DFT results

Formula	Space group	Case	Method	Remark	Result
bare Co(0001) surface	-	reaction [C6H17N2Si]* + HfCl4 → Cl* + [C6H17N2Si]HfCl3* at a full inhibitor layer of bis(dimethylamino)dimethylsilane (bound by SiMe2(NMe2)2 → SiC6H17N2* + ½ H2; 0.7 per nm²), 1.47 nm² supercell, gas pressure 10 Pa	transition-state theory on rev-vdW-DF2//r2SCAN+rVV10	not checked against measurements; from a constrained structure, not a true saddle; other bonds change too; the product can fall back, so it assumes a further step that takes 1 s; with estimated vibrations	log₁₀ of the net reaction rate per surface site (s⁻¹) at 150 °C, side reactions ignored -5.9; log₁₀ of the net reaction rate per surface site (s⁻¹) at 250 °C, side reactions ignored -4.0; log₁₀ of the net reaction rate per surface site (s⁻¹) at 350 °C, side reactions ignored -3.2
180° domain wall on the (010) plane of Pca2_1 HfO₂	-	with the tetragonal pattern reversed and the polar layers in register, which is locally Pbca	DFT-PBEsol	not checked against measurements	domain wall energy density -31.4 mJ/m²; domain-wall propagation barrier for one step of the whole wall, O crossing the cation plane 231.5 mJ/m²; ΔP_wall, oxygen crossing the cation plane 135.6 μC/cm2
monoclinic (P21/c) HfO2 with Ba on 3.12% of the cation sites and compensating vacancies on 1.56% of the O sites	-	clamped to the polar phase's (111) plane at -1% biaxial strain, in its own lowest orientation, one quasi-random Hf31BaO63 cell	r2SCAN+rVV10	-	effective coordination number around Ba 5.7; average bond length of Ba 2.535 Å; effective coordination number around Hf 6.2; average bond length of Hf 2.110 Å; effective coordination number around O 3.2; average bond length of O 2.114 Å
adsorption system of AsH₃ on hydroxylated ZrO₂(1̄11) (monoclinic phase), 4.5 bridging OH nm^-2	-	adsorbed as the whole molecule, 0.75 per square nanometre	HSE06-D3//r2SCAN+rVV10	not checked against measurements	ΔE_ads (negative means binding) -0.68 eV
N on O's site in amorphous In-Ga oxide (In:Ga = 1:5)	-	at an O site originally bonded to Ga at 1.89 Å, Ga at 1.93 Å, Ga at 2.06 Å, Ga at 2.28 Å, Fermi level at the conduction band minimum, against ½N2 and ½O2	HISS	a learned potential made the glass; not checked against measurements, and a related check on crystals missed; one site in one model; includes a lasting rearrangement of the glass	formation energy of the defect in the +1 charge state 7.30 eV
Zn/Sb co-substituted rutile TiO₂ (1 Zn and 2 Sb per 8 f.u., each replacing one Ti)	-	most stable arrangement identified, unstressed, Imm2 (No. 44), ideal rutile frame with a ≤ b	PBEsol on r2SCAN+rVV10 geometries	not checked against measurements	site-averaged aa component of the Zn Born effective charge tensor 2.58 e; avg. Zn Born effective charge (BEC, bb component) 2.58 e; mean Z*cc(Zn) 2.96 e; site-averaged aa component of the O Born effective charge tensor -2.61 e; avg. O Born effective charge (BEC, bb component) -2.61 e; mean Z*cc(O) -2.90 e
amorphous indium gallium zinc oxide with an atomic ratio of In:Ga:Zn = 4:2:3	-	O atom (of a hydroxyl; neighbours In at 2.30 Å (which has 6 O), In at 2.33 Å (5 O), In at 2.33 Å (5 O); H at 0.971 Å; 0.97 Å from the defect) at interstitial H (charge -1; as a hydroxyl; nearest metals Zn at 2.5 Å, In at 2.7 Å, In at 2.7 Å, In at 2.9 Å and Ga at 3.1 Å)	LAK ΔSCF on r2SCAN geometries	a learned potential made the glass; it may ionize in a larger cell; metals trap two of the electrons, and in HSE06 such forms are almost never as stable as charge +1; without the cell's charged background, about 0.2 eV higher per unit of positive charge	EB(O 1s) − ⟨EB(O 1s, defect-free film)⟩ 1.15 eV
AlN (wurtzite), B content 16.7% and Lu content 16.7% of cation sites	-	fully relaxed, single Al₃₂B₈Lu₈N₄₈ SQS	DFT (LDA)	-	longitudinal acoustic velocity along c (open circuit) 8.08 km s⁻¹
F/O/Ru(0001) coadsorption system (7.9 F/nm² added to 1/4 ML of hcp-site O in a 2×2 pattern)	-	1.01 nm² surface cell	r2SCAN+rVV10	-	Bader charge state (average net charge) of newly added F attached to 1 Ru -0.57 e; ⟨d(F–Ru)⟩ for added F bonded to 1 Ru 1.893 Å
gas-phase dissociative ionization e⁻ + ZnCl2(NMe3) → ZnCl2⁺ + NMe3 + 2 e⁻	-	-	ωB97M-V//ωB97X-D3(BJ)	not checked against measurements	thermochemical reaction threshold ΔE(0 K) 12.80 eV
the reaction AlBr2I* → AlBr2* + I* on Al-terminated γ-TiAl(110)	-	-	optB88-vdW//rev-vdW-DF2	the same calculation in rev-vdW-DF2 missed its lab check; the saddle is mainly another motion than the bond's breaking	forward activation barrier from the adsorbed reactant 0.06 eV; saddle-point energy with respect to the gaseous reactant -2.10 eV
gallium nitride	-	complex formed by P on the N site and P on the N site, charge-state-specific ground-state geometry	DFT (r2SCAN)	not checked against measurements	lowest principal value of the force dipole tensor at defect charge q = 0 (positive when it dilates the crystal) 33.6 eV; P2 (q = 0), elastic dipole tensor eigenvalue with P1 ≤ P2 ≤ P3 (positive for expansion) 34.6 eV; largest principal value of the elastic dipole tensor in charge state 0 (positive for lattice expansion) 37.2 eV
Si₀.₅Ge₀.₅(100)-(2×1) with one Cl per dimer atom	-	etch step (*Ge)(*GeCl)(*Si)SiCl + HCl(g) → (*GeCl)(*Si)SiCl2 + *GeH (HCl breaking the Si-Ge back bond), 1.22 nm² surface cell	ωB97M-V//r2SCAN+rVV10	not checked against measurements; one random arrangement of the alloy	reactant adsorption energy before reaction (negative means binding) -0.16 eV; E(product) − E(separated reactants) 0.14 eV
InGaZnO₄ quenched into the amorphous state at 3 K ps⁻¹	-	Ga atom (bonded to 4 O at 1.79 to 1.89 Å), sample 4, generated by quenching, no defect introduced	LAK on r2SCAN geometries	such values missed their lab check; a learned potential made the glass	⁷¹Ga quadrupolar coupling constant C_Q -14.8 MHz
the gas-phase dissociative electron attachment e⁻ + SiCl(NH2)3 → Si(NH2)3 + Cl⁻	-	-	PBE0-D3(BJ)//ωB97X-D3(BJ)	not checked against measurements	thermochemical reaction threshold ΔE(0 K) 1.47 eV
aqueous cleavage of the B-N bond of B(OH)2-NHB(NH2)2 (a cluster model of boron nitride) by HF	-	3 added explicit waters, c(etchant) = 1 mol/L, along the associative path	LC-ωPBE-D3(BJ)/SMD//B3LYP-D4	this method missed its lab check; the change with temperature is unreliable	log10 of the Eyring rate constant per bond (s⁻¹) at 80 °C and 1 M etchant 2.4
amorphous Ga-Zn oxide (Ga:Zn = 1:2)	-	Ga atom (bonded to 4 O; 2.53 Å from the defect) at an O vacancy (charge +2; the missing O was bonded to 1 Ga and 2 Zn; nearest metals Zn at 2.1 Å, Ga at 2.5 Å, Zn at 2.5 Å, Ga at 2.6 Å and Ga at 3.7 Å)	DFT (r2SCAN)	not checked against measurements; a learned potential made the glass; without the cell's charged background, about 0.2 eV higher per unit of positive charge; with the core hole its sign may differ	initial-state Ga 1s binding energy relative to the average for gallium in the defect-free film 0.20 eV; initial-state gallium 1s core-electron binding energy minus that of the same atom without the defect 0.31 eV
amorphous InZnO_x (In/Zn = 1/2)	-	Zn atom (bonded to 4 O; 3.39 Å from the defect) at an O vacancy holding one H (charge -1; as H on metal; the missing O was bonded to 2 In and 2 Zn; nearest metals Zn at 1.9 Å, Zn at 2.0 Å, In at 2.2 Å, In at 2.4 Å and Zn at 3.3 Å)	DFT (r2SCAN)	not checked against measurements; a learned potential made the glass; it may ionize in a larger cell; metals trap two of the electrons, and in HSE06 such forms are almost never as stable as charge +1; without the cell's charged background, about 0.2 eV higher per unit of positive charge; with the core hole its sign may differ	initial-state Zn 1s binding energy relative to the average for zinc in the defect-free film 0.16 eV; initial-state zinc 1s core-electron binding energy minus that of the same atom without the defect 0.02 eV
the gas-phase dissociation InOCl⁺ → InO + Cl⁺	-	-	ωB97M-V//ωB97X-D3(BJ)	not checked against measurements	dissociation energy at 0 K 6.78 eV
otherwise H-covered Si(001)-(2×1) with SB steps (rebonded)	-	reaction SiCl2(g) → SiCl2* (addition to dangling bonds; the Si atom bridges the two sites) at two neighbouring rebonded atoms at a step's foot (bare Si and bare Si), 4.73 nm² surface cell	r2SCAN+rVV10	not checked against measurements; one of the step's bonds has already formed	reactant adsorption energy (negative if bound) -1.87 eV
Ni₂TaGa	Fm3̄m	after r2SCAN structural relaxation	DFT-PBEsol	the lattice has imaginary phonons at 295 K in one or more functionals	vF (Fermi-surface average) 4.14 ×10⁵ m/s
tetragonal (P42/nmc) Hf0.5Zr0.5O2 with La on 3.12% of the cation sites, Y on 3.12% of the cation sites and compensating vacancies on 1.56% of the O sites	-	stress-free, one quasi-random Hf15Zr15LaYO63 cell	DFT (LDA)	the same calculation in r2SCAN+rVV10 missed its lab check; the tetragonal cell is distorted, and is tetragonal only on average	ΔE relative to the polar Pca2_1 phase 9.5 meV per formula unit
HfNiAl	P6̄2m	after r2SCAN structural relaxation	PBEsol + Boltzmann transport with a constant mean free path	not checked against measurements	orbital magnetoresistance with the field perpendicular to the current (three-axis average, field × mean free path = 100 T nm) 1.2 %; orbital magnetoresistance with the field perpendicular to the current (three-axis average, field × mean free path = 1000 T nm) 41 %; longitudinal orbital magnetoresistance Δρ/ρ at Bℓ = 100 T nm, averaged over three axes 0.47 %; longitudinal orbital magnetoresistance Δρ/ρ at Bℓ = 1000 T nm, averaged over three axes 14 %
gas-phase dissociation AlMe(nBu) → Al(nBu) + CH3	-	-	B2GP-PLYP-D3(BJ)//ωB97X-D3(BJ)	not checked against measurements	bond cleavage energy at 0 K 1.89 eV
amorphous In-Ga-Zn oxide (In:Ga:Zn = 5:1:3)	-	O atom (bonded to 2 In and 2 Zn; 2.60 Å from the defect) at interstitial H (charge -1; as a hydroxyl; nearest metals Zn at 2.3 Å, Zn at 2.6 Å, Zn at 2.6 Å, In at 2.7 Å and Ga at 3.0 Å)	DFT (r2SCAN)	not checked against measurements; a learned potential made the glass; it may ionize in a larger cell; metals trap two of the electrons, and in HSE06 such forms are almost never as stable as charge +1; without the cell's charged background, about 0.2 eV higher per unit of positive charge; with the core hole its sign may differ	initial-state O 1s binding energy relative to the average for oxygen in the defect-free film -0.20 eV; initial-state oxygen 1s core-electron binding energy minus that of the same atom without the defect -0.02 eV
Ru₂Al₃	I4/mmm	stoichiometric composition	RPBE + transition-state theory with r2SCAN vibrations	the same calculation in r2SCAN missed its lab check on diffusion in compounds; a lower path may exist; uses lower magnetic states in which it wasn't relaxed	Ea of the formula-unit net-transport diffusivity (not tracer) at 300 °C, ∥ c 5.53 eV; log10 of the mass-transport (not tracer) diffusion coefficient of whole formula units in cm²/s at 100 °C along the c axis -72.6; log10 of the mass-transport (not tracer) diffusion coefficient of whole formula units in cm²/s at 300 °C along the c axis -46.8; log10 of the mass-transport (not tracer) diffusion coefficient of whole formula units in cm²/s at 400 °C along the c axis -39.6
Ta-substituted IrSi(011) (Si-terminated, one Si → Ta, site depth 2.7 Å)	-	cell edges b₀ < a₀ < c₀	RPBE on rescaled rev-vdW-DF2 geometries	the same calculation in rev-vdW-DF2 missed its lab check on pure metals; a whole plane shifted sideways, so it may depend on the slab's size	formation energy of substitutional Ta on the Si site (referenced to the elemental solids) 0.52 eV
free pair of neutral hydrogen and antimony atoms	-	lowest-energy state found, separate α and β spatial orbitals	scalar-relativistic r2SCAN	-	⟨S²⟩ value at R = 0.6 Å 2.01; ⟨S²⟩ value at R = 0.7 Å 2.01; ⟨S²⟩ value at R = 0.8 Å 2.01; ⟨S²⟩ value at R = 0.9 Å 2.01; ⟨S²⟩ value at R = 1 Å 2.01; ⟨S²⟩ value at R = 1.1 Å 2.01
free pair of neutral potassium and rubidium atoms	-	lowest-energy state found, separate α and β spatial orbitals	scalar-relativistic r2SCAN	-	2M_S at R = 1.3 Å 0.00; 2M_S at R = 1.4 Å 0.00; 2M_S at R = 1.5 Å 0.00; 2M_S at R = 1.6 Å 0.00; 2M_S at R = 1.8 Å 0.00; 2M_S at R = 2 Å 0.00
removal of one hydrogen atom from an isolated OCH₂CF₃ molecule to leave CF₃CHO	-	parent molecule: 2,2,2-trifluoroethoxyl radical	B2GP-PLYP-D3(BJ)//ωB97X-D3(BJ)	not checked against measurements	bond cleavage energy at 0 K 0.96 eV
α-quartz silica	P3₂21	complex formed by F on the O site and interstitial H, charge -1, spin 1/2, about C1 symmetry, nucleus: O with 2 Si at 1.60 to 1.66 Å, 1.66 Å from the atom with the most spin	PBEsol on HSE06 geometries	this charge is never the stable one	isotropic hyperfine parameter a for ¹⁷O -51.1 MHz; anisotropic ¹⁷O hyperfine coupling constant b (A∥ = a + 2b) -13.5 MHz; ¹⁷O nuclear quadrupole coupling e²Qq/h -4.51 MHz; net spin within the atom's Voronoi cell 0.088 electrons
one Sb atom filling a single Ni vacancy 2.1 Å beneath the Al/Ni-terminated (110) facet of NiAl	-	-	RPBE on rescaled rev-vdW-DF2 geometries	the same calculation in rev-vdW-DF2 missed its lab check on pure metals; metastable, as a structure with a displaced host atom lies over 1 eV lower	substitutional formation energy E_f (μ_Sb from gaseous SbH₃ minus 3/2 H₂, μ_Ni from ferromagnetic solid Ni) 2.13 eV; segregation energy relative to the equivalent site 4.2 Å below the surface (negative if this site is favored) -0.81 eV